Compound & System & Theory & Remark & Result \\
\hline
hydroxylated wurtzite ZnO(0001) surface with a bridging OH density of 5.6 nm⁻² & reaction O-H* + Sn(OMe)4 → O-Sn(OMe)3* + MeOH (first ligand exchange), cell cross-section 1.08 nm² parallel to the surface & r2SCAN+rVV10 & the polar slab has an unscreened field & zero-point vibrational contribution to the energy of the activated complex, relative to the separated reactants -0.02 eV; zero-point energy correction to the reaction energy from the separated reactants to the separated products 0.04 eV \\
MgSiO$_3$ (amorphous) & reaction Si-O + H2O → Si-OH + H-O of one molecule with one Si-O bond, for one 1.55 Å Si–O bond chosen for a low-energy transition state, attacked Si bonded to 4 O, leaving O bonded to 1 Si and 1 Mg with a bond angle of 151° & r2SCAN+rVV10 & a learned potential made the glass; other bonds change too; rough, as the saddle's unstable mode wasn't resolved; the attacked bond doesn't fully break & ΔE$_{ZPE}$ at the TS (vs. free gas + empty glass) 0.07 eV \\
Ta$_2$O$_5$ (amorphous) & reaction Ta-O + H2O → Ta-OH + H-O of one molecule with one Ta-O bond, local geometry of one site selected for a low transition state: Ta–O 2.06 Å, Ta–O–Ta 139°, 5 O nearest neighbours at the attacked Ta, 2 Ta at the leaving O & r2SCAN+rVV10 & a learned potential made the glass; other bonds change too; the attacked bond doesn't fully break & ΔE$_{ZPE}$ at the TS (vs. free gas + empty glass) 0.00 eV; ΔZPE of reaction (vs. free molecule + bare glass) 0.10 eV \\